First-principles data

an isolated neutral Mn–Rb atom pair (lowest electronic state found, unrestricted calculation) was studied in scalar-relativistic MP2 (remark: less sure, as one determinant describes the pair poorly; unlike r2SCAN's), where its net number of unpaired spins at a separation of 2.4 Å equals 6.
Within transition-state theory with Eckart tunneling on ωB97M-V//ωB97X-D3(BJ), the gas-phase reaction MoH2Cp2 + SiCl(OSiH3)3 → MoH2CpCl + Si(OSiH3)3(cyclo[CHCHCHCHCH]) (second reactant: a molecular model of a chloride; surface modeled: silica) (remark: not checked against measurements) is found to have a log10 P_rxn (per collision, T = 100 °C, high-pressure limit) of -35.4, a log10 P_rxn (per collision, T = 200 °C, high-pressure limit) of -29.7, a log10 P_rxn (per collision, T = 300 °C, high-pressure limit) of -25.9 and a log10 P_rxn (per collision, T = 400 °C, high-pressure limit) of -23.2.
Within r2SCAN + T-matrix and Boltzmann transport, antimony replacing aluminum (Sb_Al) in wurtzite AlN (P6_3mc) (q = -2, without phonon-carrier scattering, orientational average) (remark: this method missed its lab check on dopants that give free carriers; the defect's scattering is probably a little low; rough, as it's largely extrapolated to long waves) is found to have a lattice thermal conductivity κL (300 K, 1e21 defects/cm³) of 22.8 W/(m·K).
Within hybrid DFT (HSE06), titanium in an interstitial position (Ti_i) in β-Si3N4 (P6_3/m) (total spin moment of 3 μB in the +1 charge state and 2 μB in the 0 charge state) (remark: one charge is never the lowest (negative U)) is found to have a (+/0) CTL above the VBM of 5.03 eV and a (+/0) CTL below the CBM of 0.73 eV.
Nb_Se point defect in suspended monolayer 2H-WSe2 was studied in r2SCAN+rVV10, where its stable charge state at midgap Fermi level equals 0.00 e.
Within one-shot HSE06 on r2SCAN+rVV10 orbitals and geometries, an unsupported (001) nanosheet comprising 4 cationic layers of m-ZrO2 (P21/c) (H2O coverage of 2 per 27 Å² on each side) (remark: not checked against measurements; sensitive to the arrangement of H; the k-mesh can miss a band edge) is found to have an ionization energy averaged over both surfaces of 7.26 eV, an electron affinity averaged over both surfaces of 1.78 eV and a calculated energy gap (counting any surface states) of 5.48 eV.
single In atom on freestanding pristine monolayer 1T-HfS2 was studied in r2SCAN+rVV10 (remark: not checked against measurements; may not be converged), where its through-sheet diffusion barrier from where the atom lands equals 5.75 eV.
A surface Si atom (bonded to 3 Co and 2 Si, and to Cl and Mo of the adsorbate; 0.1 Å above the adsorbate-free surface's top heavy atom) beside intact adsorbed MoO2Cl2 on bare CoSi2(111), ending in a Si-Co-Si trilayer (coverage 0.91 per nm²) was studied in r2SCAN+rVV10 (remark: partly dissociated, with a bond stretched by over 18%), where its shortest Si-Co bond distance equals 2.19 Å, its largest bonded Si–Co distance equals 2.36 Å, its minimum Si–Si bond length equals 2.58 Å, its maximum Si–Si bond length equals 2.59 Å, its Si–Cl(ads) bond length equals 2.15 Å and its Si–Mo(ads) bond length equals 2.57 Å.
Within r2SCAN+rVV10//rev-vdW-DF2, HF(ads) → F(ads) + H(ads) on Ru(0001) with 9.8 F atoms per nm² preadsorbed (slab cell with a surface area of 1.02 nm²) (remark: the same calculation in rev-vdW-DF2 missed its lab check on clean surfaces' barriers; an adsorbed state may be short-lived; the barrier may be too high, as the path starts above the reactants' lowest state; the layer rearranges into a higher form than its reference, and a lower one may exist) is found to have an activation barrier relative to the adsorbed reactant of 1.74 eV.
Within r2SCAN+rVV10//rev-vdW-DF2, OSiO adsorbed on Ir(111) (remark: the same calculation in rev-vdW-DF2 missed its lab check) is found to have a formation energy taking H2O(g), SiH4(g) and H2(g) as reference states of -1.63 eV.
Within HSE06 on r2SCAN+rVV10 geometries, Hf0.5Zr0.5O2:Er (12.5 cat%) in the monoclinic P21/c phase with compensating V_O on 3.12% of sites (zero pressure, one Hf14Zr14Er4O62 SQS) (remark: not checked against measurements) is found to have a relative energy with respect to the ferroelectric Pca2_1 phase of -40.4 meV per formula unit.
The reaction Si-CH3 + NH3 → Si-NH2 + CH4 of one molecule with one Si-CH3 bond in amorphous carbon-doped silicon oxide (SiCOH) with a methyl/Si molar ratio of two thirds (represented by Si27C18O45H54) (for the bond with the lowest-energy transition state found) was studied in rev-vdW-DF2 on r2SCAN+rVV10 geometries (remark: barely checked against measurements; the glass is a bond-switching model; probably about 0.2 eV too low, to judge by coupled cluster on molecules), where its Ea (from the molecule's lowest state next to the bond) equals 1.36 eV.